Simulation summary

According to transition-state theory on rev-vdW-DF2//r²SCAN+rVV10, the reaction O-Ta(NMe2)4* + O3 → O-Ta(NMe2)3(NMeCH2-OOOH)* (oxidant's insertion; following O-H* + Ta(NMe2)5 → O-Ta(NMe2)4* + HNMe2; the grafted Ta is bonded to one O of the surface) on α-cristobalite SiO<sub>2</sub>(101) with 4.9 single Si-OH groups per nm² (1.63 nm² supercell) (remark: not checked against measurements; a higher saddle may lie on the way; a spin crossing wasn't calculated; an electron probably moves on adsorption; its electronic state is in doubt; one determinant describes ozone poorly; the surface has already gained unpaired spins; this method's largest rise lies between other states) has a log10 of the surface reaction rate constant in s⁻¹, starting from the adsorbed state, at 100 °C of 7.5, a log10 of the surface reaction rate constant in s⁻¹, starting from the adsorbed state, at 200 °C of 8.4, a log10 of the surface reaction rate constant in s⁻¹, starting from the adsorbed state, at 300 °C of 9.0 and a log10 of the surface reaction rate constant in s⁻¹, starting from the adsorbed state, at 400 °C of 9.4.

At the transition-state theory on r²SCAN+rVV10 level, the reaction GaCH3* → Ga* + CH3* (decomposition of an adsorbed fragment; the group's CH3 moves to a surface Ge atom that is three or more bonds from its site) bridging neighbouring atoms of two dimers in one row (Ge and Ge) on Ge(001)-(2×1) with no spectator adsorbates around the reaction site (2.56 nm² supercell) (remark: this method missed its lab check on barriers) shows a log10 of k in 1/s for the activated step at a temperature of 300 °C of 6.1, a log10 of k in 1/s for the activated step at a temperature of 400 °C of 7.1 and a log10 of k in 1/s for the activated step at a temperature of 500 °C of 7.8.

At the transition-state theory on HSE06-D3(BJ)//r²SCAN+rVV10 with a ωB97M-V cluster correction level, the reaction N-H* + BMe3 → N-BMe2* + CH4 (first ligand exchange) on β-Si<sub>3</sub>N<sub>4</sub>(0001) terminated with 6.0 NH<sub>2</sub> and 6.0 NH groups per nm² (cell area 1.50 nm²) (remark: r2SCAN+rVV10 missed its lab check on barriers) shows a base-10 logarithm of the forward reaction rate constant (s⁻¹) from the adsorbed complex at 300 °C of -0.4 and a base-10 logarithm of the forward reaction rate constant (s⁻¹) from the adsorbed complex at 400 °C of 1.7.